Computed values

formula & functional & activation barrier from the adsorbed reactant [eV] & energy of the transition state relative to the gas-phase reactant [eV] \\
\hline
formation of cyclo[C(CH$_2$CH$_3$)CH$_2$CHCHCHCH]* and H* from cyclo[C(CH$_2$CH$_3$)CH$_2$CH$_2$CHCHCH]* on the Ru(10$\bar{1}$1) facet & RPBE//rev-vdW-DF2 & 0.12 & -0.69 \\